Computed values

At the PBEsol level, HfO2: the (−111) surface of monoclinic HfO2 with 1 N, 1 O and 2 H added, structure 5c33ff shows a total energy change from the initial state of -4.51 eV.
At the PBEsol level, Si: the Si(001) surface with 1 C, 1 Ge and 1 H added, structure ea991a shows a total energy change from the initial state of -0.19 eV.
According to PBEsol, GaN: GaN with 2 N added, in charge state +1, structure a12789 has a total energy change from the initial state of -0.29 eV.